two-layer SnSe2 with antiparallel alignment and atomic planes ordered AbC AcB from bottom to top, anion positions in capital letters, lowest atomic plane first by r²SCAN+rVV10 => van der Waals gap (distance between facing atomic planes) 3.107 Å, interlayer shear frequency ω_S in the rigid-layer model 16.1 cm⁻¹, rigid-layer breathing mode frequency 26.0 cm⁻¹
bilayer α-In2Se3 with oppositely polarized layers (tetrahedral sides outward) in AbBcA BaCcB registry, ε_xx = ε_yy = -4%, atomic planes listed from the bottom, A/B/C for anions and a/b/c for cations by DFT (LDA) (remark: not checked against measurements; a layer's own planes slip at some shifts, so it may keep its form only by symmetry) => van der Waals gap (distance between facing atomic planes) 2.884 Å, Δφ (electrostatic potential in vacuum, above minus below) 27.0 mV, interlayer shear frequency ω_S in the rigid-layer model 12.3 cm⁻¹, rigid-layer breathing mode frequency 22.3 cm⁻¹, mean on-site electrostatic potential of the top layer with respect to that of the bottom layer 28.5 mV
antiparallel bilayer of boron phosphide on MoS2 in AbA Ba stacking, sites labeled bottom to top, uppercase for anions and lowercase for cations, strained to the same lattice parameter by rev-vdW-DF2 (remark: not checked against measurements; sensitive to the choice of valence shells) => van der Waals gap (distance between facing atomic planes) 3.436 Å
a bilayer of WSSe (S-W-Se from the bottom) on WSe2 in AbA BcB stacking, sites lettered from the bottom, anions in capitals, strained to a common lattice by DFT (LDA) (remark: not checked against measurements) => van der Waals gap (distance between facing atomic planes) 2.948 Å, Δφ (electrostatic potential in vacuum, above minus below) 508.2 mV, interlayer shear frequency ω_S in the rigid-layer model 18.9 cm⁻¹, rigid-layer breathing mode frequency 27.6 cm⁻¹
an antiparallel bilayer of WSi2N4 in AbBcBbA BaAcAaB stacking, sites lettered from the bottom, anions in capitals by rev-vdW-DF2 (remark: not checked against measurements; sensitive to the choice of valence shells) => van der Waals gap (distance between facing atomic planes) 2.893 Å
two-layer ZrSe2 with antiparallel alignment and atomic planes ordered AbC AcB from bottom to top, anion positions in capital letters, lowest atomic plane first by r²SCAN+rVV10 => van der Waals gap (distance between facing atomic planes) 3.164 Å, interlayer shear frequency ω_S in the rigid-layer model 13.3 cm⁻¹, rigid-layer breathing mode frequency 30.8 cm⁻¹
two-layer PtS2 with antiparallel alignment and atomic planes ordered AbC AcB from bottom to top, 1 GPa out-of-plane compression, bottom-to-top site notation, anions capitalized by DFT (LDA) (remark: not checked against measurements) => van der Waals gap (distance between facing atomic planes) 2.532 Å, Δφ (electrostatic potential in vacuum, above minus below) 155.7 mV, interlayer shear frequency ω_S in the rigid-layer model 25.5 cm⁻¹, rigid-layer breathing mode frequency 40.2 cm⁻¹, mean on-site electrostatic potential of the top layer with respect to that of the bottom layer 144.6 mV
bilayer MoSi2N4 in the parallel AbBcBbA BcCaCcB configuration, anion positions in capital letters, lowest atomic plane first by DFT (LDA) (remark: not checked against measurements) => van der Waals gap (distance between facing atomic planes) 2.999 Å, Δφ (electrostatic potential in vacuum, above minus below) 135.6 mV, interlayer shear frequency ω_S in the rigid-layer model 16.7 cm⁻¹, rigid-layer breathing mode frequency 27.8 cm⁻¹, mean on-site electrostatic potential of the top layer with respect to that of the bottom layer 132.1 mV
antiparallel bilayer of GaSe in AbbA BaaB stacking, anion positions in capital letters, lowest atomic plane first by r²SCAN+rVV10 => van der Waals gap (distance between facing atomic planes) 3.331 Å, interlayer shear frequency ω_S in the rigid-layer model 12.6 cm⁻¹, rigid-layer breathing mode frequency 24.9 cm⁻¹
3R-stacked bilayer MoS2 (AbA BcB), ε_xx = ε_yy = +1%, atomic planes listed from the bottom, A/B/C for anions and a/b/c for cations by optB86b-vdW (remark: not checked against measurements; sensitive to the choice of valence shells) => van der Waals gap (distance between facing atomic planes) 3.021 Å
bilayer van der Waals heterostructure of PtSe2 on HfS2 in the antiparallel AbC AcB configuration, sites labeled bottom to top, uppercase for anions and lowercase for cations, strained to the same lattice parameter by rev-vdW-DF2 (remark: not checked against measurements; sensitive to the choice of valence shells) => van der Waals gap (distance between facing atomic planes) 3.024 Å
two-layer PtSe2 with antiparallel alignment and atomic planes ordered AbC AcB from bottom to top, ε_xx = ε_yy = -4%, atomic planes listed from the bottom, A/B/C for anions and a/b/c for cations by optB86b-vdW (remark: not checked against measurements; sensitive to the choice of valence shells) => van der Waals gap (distance between facing atomic planes) 2.973 Å
Ab Bc-stacked BN bilayer at 0° twist, ε_xx = ε_yy = -1%, atomic planes listed from the bottom, A/B/C for anions and a/b/c for cations by DFT (LDA) (remark: not checked against measurements) => van der Waals gap (distance between facing atomic planes) 3.224 Å, Δφ (electrostatic potential in vacuum, above minus below) 143.2 mV, interlayer shear frequency ω_S in the rigid-layer model 36.7 cm⁻¹, rigid-layer breathing mode frequency 81.8 cm⁻¹, mean on-site electrostatic potential of the top layer with respect to that of the bottom layer 139.3 mV
two-layer SnS2 with antiparallel alignment and atomic planes ordered AbC AcB from bottom to top, ε_xx = ε_yy = -4%, atomic planes listed from the bottom, A/B/C for anions and a/b/c for cations by DFT (LDA) (remark: not checked against measurements) => van der Waals gap (distance between facing atomic planes) 2.875 Å, Δφ (electrostatic potential in vacuum, above minus below) 4.3 mV, interlayer shear frequency ω_S in the rigid-layer model 20.1 cm⁻¹, rigid-layer breathing mode frequency 33.0 cm⁻¹, mean on-site electrostatic potential of the top layer with respect to that of the bottom layer 7.0 mV
a parallel bilayer of InSe in AbbA BccB stacking, at -4% biaxial strain, sites lettered from the bottom, anions in capitals by DFT (LDA) (remark: not checked against measurements) => van der Waals gap (distance between facing atomic planes) 2.954 Å, Δφ (electrostatic potential in vacuum, above minus below) -21.4 mV, interlayer shear frequency ω_S in the rigid-layer model 12.6 cm⁻¹, rigid-layer breathing mode frequency 23.5 cm⁻¹, mean on-site electrostatic potential of the top layer with respect to that of the bottom layer -21.2 mV
two-layer H-MoTe2 slab with parallel orientation and AbA-BcB stacking order, anion positions in capital letters, lowest atomic plane first by rev-vdW-DF2 (remark: not checked against measurements; sensitive to the choice of valence shells) => van der Waals gap (distance between facing atomic planes) 3.439 Å